{"compound": "θ-Al2O3", "space_group": "C2/m", "system": "Ga on Al's site next to Mg on Al's site, charge 0, spin 1/2, on the Al site with 4 O at a mean 1.77 Å and the Al site with 6 O at a mean 1.93 Å, about C1 symmetry, nucleus: O with 2 Al at 1.72 to 1.73 Å and 1 Mg at 1.96 Å, 2.87 Å from the atom with the most spin", "method": "DD-PBE0 on HSE06 geometries", "remark": "HSE06, which gave the structure, may spread the hole too far", "¹⁷O Fermi contact term [MHz]": -4.91, "anisotropic part b of the ¹⁷O hyperfine interaction (A∥ = a_iso + 2b) [MHz]": -4.28, "¹⁷O quadrupole coupling constant [MHz]": 3.14, "Voronoi spin population of the atom [electrons]": 0.022}
{"compound": "baddeleyite-type hafnium dioxide", "system": "complex formed by interstitial lithium and a carbon-on-oxygen substitution, charge 0, spin 1/2, on the O site with 4 Hf at a mean 2.20 Å, about C1 symmetry, nucleus: O with 3 Hf at 2.07 to 2.17 Å and 1 Li at 2.08 Å, 2.79 Å from the atom with the most spin", "method": "DD-PBE0 on HSE06 geometries", "¹⁷O Fermi contact term [MHz]": -8.29, "anisotropic part b of the ¹⁷O hyperfine interaction (A∥ = a_iso + 2b) [MHz]": -3.14, "¹⁷O quadrupole coupling constant [MHz]": 1.28, "Voronoi spin population of the atom [electrons]": 0.020}
{"compound": "monoclinic zirconium oxide", "space_group": "P2₁/c", "system": "vanadium-on-zirconium substitution, charge -2, spin 3/2, about C1 symmetry, nucleus: O with 3 Zr at 2.10 to 2.23 Å and 1 V at 2.26 Å, 2.26 Å from the atom with the most spin", "method": "r2SCAN on HSE06 geometries", "remark": "in a test radical the isotropic part was over 25% off the all-electron value", "¹⁷O Fermi contact term [MHz]": -2.99, "anisotropic part b of the ¹⁷O hyperfine interaction (A∥ = a_iso + 2b) [MHz]": 0.59}